Within r2SCAN with semicore states, an In atom (bonded to 5 O at 2.10 to 2.18 Å) (the highest in coupling of 3 such) in amorphous mixed oxide of indium, gallium and zinc in the atomic proportions 10:1:1 (melt-quench model no. 2, without defects) (remark: such values missed their lab check, which had only other elements; a learned potential made the glass) is found to have a ¹¹⁵In quadrupolar coupling constant C_Q of 208 MHz.
Within r²SCAN, Al-terminated C2/m CuAl(001) with one adsorbed Cl atom per cell (cut with its top layer 0.22 Å above the next (Al) layer, termination variant 1, 146 Å² surface cell, cell with β = 125°) (remark: the bare face reconstructs in this cell) is found to have an average Al–Cl bond length between deposited atoms and the substrate of 2.15 Å.
Within r²SCAN, LuRhGe [No. 62] (at the r2SCAN equilibrium geometry, lattice constants ordered b < a < c) is found to have an a-axis ρ₀λ figure of merit in the constant-mean-free-path approximation of 32.1 ×10⁻¹⁶ Ω m², a ρ₀λ product along b (constant mean free path approximation) of 17.7 ×10⁻¹⁶ Ω m², a (ρ₀λ)_c, constant mean free path of 26.8 ×10⁻¹⁶ Ω m² and a ρ×λ figure of merit (constant mean free path, from the isotropic average of the conductivity tensor) of 24.0 ×10⁻¹⁶ Ω m².
Within harmonic transition-state theory on r2SCAN+rVV10//rev-vdW-DF2, the TiI4* + AlI3* ⟶ AlI4* + TiI3* step at the Al-terminated γ-TiAl (110) slab (remark: the same calculation in rev-vdW-DF2 missed its lab check on barriers; the energy of spin polarization is rev-vdW-DF2's; close to its periodic image, so may depend on the cell's size; only an estimate, as no saddle converged; the slab's lower magnetic state isn't used; a reactant or product has no intact minimum) is found to have a base-10 logarithm of the per-site reverse rate constant in s⁻¹ at 300 °C and unit coverages of 4.9.